crystal, space group, case, theory, remark, result, measured
cubic perovskite TaKO₃, -, -, PET-OMAD-S+D3(BJ) (machine-learned potential), -, bulk modulus 200 GPa, "bulk modulus = 235 GPa (cubic perovskite, adiabatic)"
HfZrTiN3, P3m1, -, PET-OMat-S (machine-learned potential), -, elastic tensor component C44 167.8 GPa; Poisson's ratio (Voigt–Reuss–Hill average) 0.254; aggregate compressional wave velocity VP 6.991 km/s; polycrystalline shear wave velocity 4.016 km/s; Debye temperature from elastic constants 594.0 K, -
trigonal BiI₃, P3̄1m, -, DFT-LDA, -, G_VRH 6.44 GPa; VRH-averaged elastic modulus E 16.47 GPa; elastic tensor component C11 26.41 GPa; elastic tensor component C12 9.25 GPa; elastic tensor component C13 6.04 GPa, -
fluorite-type CoSi₂, Fm3̄m, biaxially strained by -0.75% in the (001) plane, GGA-PBE, without LO-TO splitting, highest phonon wavenumber at q = 0 (without LO–TO splitting) 335 cm⁻¹, -
tetragonal Hg₅S₂Se₃, I4̄m2, -, PET-OMat-S (machine-learned potential), -, G_VRH 15.13 GPa; VRH-averaged elastic modulus E 40.61 GPa; elastic tensor component C11 68.66 GPa; elastic tensor component C12 21.80 GPa; elastic tensor component C13 37.56 GPa; elastic tensor component C33 54.37 GPa, -
tetragonal CoPtFe₂, I4/mmm, -, PET-OMat-S (machine-learned potential), -, formation energy per atom -0.09 eV/atom, -
LuVHg, Fmm2, -2% biaxial strain in the (010) plane, GGA-PBEsol, -, a-axis length 4.868 angstrom; b-axis lattice constant 5.027 angstrom; lattice parameter c 9.631 angstrom; D_calc 12.02 g/cm³; avg. NN distance rNN 2.870 angstrom; minimum distance from Lu to its nearest neighbors 2.917 angstrom, -
rhombohedral BiAgS₂, R3̄m, -, revPBE, without LO-TO splitting, highest phonon wavenumber at q = 0 (without LO–TO splitting) 235 cm⁻¹, -